NbCoGa (P63/mmc) | DFT-r2SCAN | net magnetization: 0.00 μ_B/atom